1. monoclinic Cu3MnZn6 in P21/m, #11: r2SCAN meta-GGA states at the Fermi level 0.27 per eV per atom
2. orthorhombic Pd4Ti3Zn4 in Immm, #71: r2SCAN meta-GGA states at the Fermi level 0.23 per eV per atom
3. orthorhombic NNb3Pt in Cmcm, #63: r2SCAN meta-GGA states at the Fermi level 0.71 per eV per atom
4. Ti4GeC2 in Cmcm: r2SCAN meta-GGA states at the Fermi level 0.44 per eV per atom
5. orthorhombic Mo3Nb3V2 in Immm, #71: r2SCAN meta-GGA states at the Fermi level 0.78 per eV per atom
6. trigonal In3Pd4Zr2 in P-3m1, #164: r2SCAN meta-GGA states at the Fermi level 0.47 per eV per atom
7. orthorhombic HfSc3 in Imm2, #44: r2SCAN meta-GGA states at the Fermi level 0.95 per eV per atom
8. monoclinic Pd5RhSc4 in C2/m, #12: r2SCAN meta-GGA states at the Fermi level 0.44 per eV per atom
9. Sc2RuCu in P4/mmm: r2SCAN meta-GGA states at the Fermi level 0.51 per eV per atom
10. orthorhombic Cu5GaLa12 in Immm, #71: r2SCAN meta-GGA states at the Fermi level 1.29 per eV per atom
11. MgAg6Ga4 in P-6m2: r2SCAN meta-GGA states at the Fermi level 0.30 per eV per atom
12. Zr2Ni3Si4 in Cmce: r2SCAN meta-GGA states at the Fermi level 0.35 per eV per atom
13. La2Ni3PtGe4 in P-4m2: r2SCAN meta-GGA states at the Fermi level 0.54 per eV per atom
14. tetragonal GaPt2Ti3 in P4/mmm, #123: r2SCAN meta-GGA states at the Fermi level 0.55 per eV per atom
15. CrMnGaC in P63mc: r2SCAN meta-GGA states at the Fermi level 0.26 per eV per atom
16. tetragonal Nb5O8Ra in P4/m, #83: r2SCAN meta-GGA states at the Fermi level 0.14 per eV per atom
17. tetragonal Cr8CuGa3Se16 in P-4m2, #115: r2SCAN meta-GGA states at the Fermi level 0.24 per eV per atom
18. Nb3Ni2Pt3 in Immm: r2SCAN meta-GGA states at the Fermi level 0.86 per eV per atom
19. SrCaSi2 in Amm2: r2SCAN meta-GGA states at the Fermi level 0.31 per eV per atom
20. trigonal CGe2Hf4N in P-3m1, #164: r2SCAN meta-GGA states at the Fermi level 0.35 per eV per atom
21. LaPdO3 in Pnma: r2SCAN meta-GGA states at the Fermi level 0.33 per eV per atom
22. orthorhombic AgSb5 in Cmmm, #65: r2SCAN+rVV10 states at the Fermi level 0.37 per eV per atom
23. hexagonal As3CV5 in P63/mcm, #193: r2SCAN meta-GGA states at the Fermi level 0.59 per eV per atom
24. orthorhombic Mg5Pd6Zr in Immm, #71: r2SCAN meta-GGA states at the Fermi level 0.43 per eV per atom
25. HfRhAs in Pnma: r2SCAN meta-GGA states at the Fermi level 0.060 per eV per atom
26. orthorhombic BrPa2Se4 in Ima2, #46: r2SCAN+rVV10 states at the Fermi level 0.25 per eV per atom
27. cubic LaRhYZn in F-43m, #216: r2SCAN meta-GGA states at the Fermi level 0.57 per eV per atom
28. Ti4ZnAlC2 in P-6m2: r2SCAN meta-GGA states at the Fermi level 0.50 per eV per atom
29. cubic GaScYZn in F-43m, #216: r2SCAN meta-GGA states at the Fermi level 0.64 per eV per atom
30. Y2Rh5ZnGa2 in P4/mbm: r2SCAN meta-GGA states at the Fermi level 0.44 per eV per atom
31. SrAu3Al3 in Pmmn: r2SCAN meta-GGA states at the Fermi level 0.28 per eV per atom
32. orthorhombic InNiZr in Pmma, #51: r2SCAN meta-GGA states at the Fermi level 0.37 per eV per atom